amorphous SiO2 with 4.1 OH/nm², loss peak (mostly the antisymmetric deformation of CH3 bonded to N) in the infrared difference spectrum (after less before, reacting groups only, field normal to the surface, 20 cm-1 line width) of the step O-H* + O-SiMe2(NMe2)* → (O)2SiMe2* + HNMe2 (earlier: SiMe2(NMe2)2 binds at O-H and loses NMe2 as HNMe2), cell covering 1.5 square nanometres / r2SCAN+rVV10 (remark: not checked against measurements; one small patch, and a learned potential made the glass; the product may have lower forms) / lost infrared intensity, normalised to one cell and quoted for a single line of matching height: 6.2 km/mol